First-principles data

Calculations on Au₃YF₁₂ (R3̄c, no. 167) with r2SCAN + spin-orbit coupling yield a valence-band spin-splitting energy of 0.00 meV, a linear-in-k valence-band spin-splitting parameter of 0.00 eV Å, a spin-splitting energy ΔE (CB) of 0.00 meV and a k-linear conduction-band spin-splitting coefficient of 0.00 eV Å.

Calculations on KH₂PO₄ (monobasic potassium phosphate) (I4̄2d, no. 122) with r2SCAN + spin-orbit coupling yield a valence-band spin-splitting energy of 12 meV and a spin-splitting energy ΔE (CB) of 0.00 meV.